Calculated properties

| crystal | space group | functional | absorption of a small sphere in water (400 to 700 nm) [μm²/μm³] | absorption of a small sphere in water (700 to 1350 nm) [μm²/μm³] |
|---|---|---|---|---|
| La2AuSn8 | P4/mmm | r2SCAN | 13 | 2.6 |
| BaSrMg2 | Fm-3m | r2SCAN | 31 | 11 |
| Ag2AuZn4 | Cmmm | r2SCAN | 19 | 2.5 |
| Ca3Ru2Ge7 | Cmmm | r2SCAN | 17 | 6.6 |
| Ni5GaAl2 | Cmmm | r2SCAN | 22 | 3.8 |
| La4Co2Rh | I-42d | r2SCAN | 13 | 3.4 |
| LiLa2Al3 | R-3m | r2SCAN | 14 | 3.9 |
| CaYAuZn | F-43m | r2SCAN | 27 | 8.1 |